Computed values

When H-phase Ti2AlN (-0.75% equibiaxial strain in (11-20)) is calculated with r2SCAN meta-GGA, the strain normal to the (11-20) plane is 0.384 %.
When Ir2Ni [P-3m1] (-1.5% equibiaxial strain in (11-20)) is calculated with r2SCAN meta-GGA, the strain normal to the (11-20) plane is 1.022 %.
When Ga4AlInN6 [R3] (+1% biaxial strain in the (11-20) plane) is calculated with HSE06 hybrid DFT, the strain normal to the (11-20) plane is -0.703 %.
When 8H-carborundum [P63mc] (-2.4% equibiaxial strain in (11-20)) is calculated with HSE06 hybrid DFT, the strain normal to the (11-20) plane is 0.943 %.
We ran DFT (PBEsol) on CoPtNi [P3m1] (+1.5% equibiaxial strain in (11-20)) and found that its strain normal to the (11-20) plane is -0.934 %.
We ran r2SCAN meta-GGA on In2CoNiSn2 [R3m] (-0.8% biaxial strain in the (11-20) plane) and found that its strain normal to the (11-20) plane is 0.716 %.
When La3In2Ga [P-3m1] (+1.6% equibiaxial strain in (11-20)) is calculated with r2SCAN meta-GGA, the strain normal to the (11-20) plane is -0.980 %.
We ran DFT (PBEsol) on FeCoSi [P3m1] (-1% biaxial strain in the (11-20) plane) and found that its strain normal to the (11-20) plane is 0.769 %.
When epsilon-Fe2N-type tungsten hemicarbide (-2% equibiaxial strain in (11-20)) is calculated with r2SCAN meta-GGA, the strain normal to the (11-20) plane is 1.849 %.
When CdGaSbS [R3m] (+1.5% biaxial strain in the (11-20) plane) is calculated with r2SCAN meta-GGA, the strain normal to the (11-20) plane is -0.972 %.
We ran r²SCAN+rVV10 on TiPtS2Se2 [P-3m1] (-0.75% equibiaxial strain in (11-20)) and found that its strain normal to the (11-20) plane is 0.310 %.
We ran DFT (PBEsol) on hexagonal La2O3 [P-3m1] (+1% biaxial strain in the (11-20) plane) and found that its strain normal to the (11-20) plane is -0.987 %.
We ran r2SCAN meta-GGA on BeCu4S5 [R3m] (-0.5% equibiaxial strain in (11-20)) and found that its strain normal to the (11-20) plane is 0.536 %.
We ran r2SCAN meta-GGA on Sr3RuFe2O9 [P-3m1] (-0.5% biaxial strain in the (11-20) plane) and found that its strain normal to the (11-20) plane is 0.291 %.
When Fe2Ni [P-3m1] (-3% equibiaxial strain in (11-20)) is calculated with DFT (PBEsol), the strain normal to the (11-20) plane is 1.719 %.
We ran DFT (PBEsol) on Sn5STe4 [R3m] (+3% biaxial strain in the (11-20) plane) and found that its strain normal to the (11-20) plane is -1.738 %.